Simulation summary

PBEsol+DMFT predicts that NiAl4Ge (space group P4/mmm) has a largest lasting moment of a d shell in the paramagnet of 0.029 μB, a largest instantaneous moment of a d shell of 0.949 μB and a mass enhancement of the quasiparticles of 1.026.
PBEsol+DMFT predicts that half-Heusler TaFeSb (space group F-43m) has a largest lasting moment of a d shell in the paramagnet of 0.034 μB and a largest instantaneous moment of a d shell of 1.645 μB.
PBEsol+DMFT gives FeMnNi (space group I4mm) (on the lattice of FePdNi) a largest lasting moment of a d shell in the paramagnet of 3.312 μB and a largest instantaneous moment of a d shell of 3.527 μB.
PBEsol+DMFT predicts that Hf2TaNbN4 (space group P3m1) has a largest lasting moment of a d shell in the paramagnet of 0.072 μB, a largest instantaneous moment of a d shell of 1.576 μB and a mass enhancement of the quasiparticles of 1.016.